Calculated properties

Crystal	Symmetry	Case	Functional	Result
GaNi2Ca	Pmma, orthorhombic	-	DFT-r2SCAN	magnetic moment per atom 0.00 μ_B/atom
YMnBi2	P-3m1	neutral Mn vacancy	DFT-r2SCAN	net magnetic moment of the vacancy supercell relative to the pristine supercell -6.17 μ_B
rock-salt ScC	Fm-3m	-	DFT-r2SCAN	cell volume per atom 12.8 Å^3/atom
NiNbB	Cmcm, orthorhombic	(170) facet, NSP calculation	DFT-r2SCAN	work function 4.50 eV
TlCoO2(OH)2	Pc	-	r2SCAN+rVV10	rigidity modulus 37 GPa; Young's modulus E 98 GPa
HfTe6	C2/m, monoclinic	-	r2SCAN+D4	volumetric mass density 6.73 g/cm³; energy above the lowest-energy combination of other phases 4 meV/atom; Fermi-level density of states 0.01 per eV per atom
Ta2Nb3Ni17TlSb2	P4/mmm	-	DFT-r2SCAN	magnetic moment per atom 0.00 μ_B/atom
Zr2TiGe2C2	P-3m1	-	DFT-PBEsol	volumetric mass density 6.38 g/cm³; energy above the lowest-energy combination of other phases 117 meV/atom; Fermi-level density of states 0.24 per eV per atom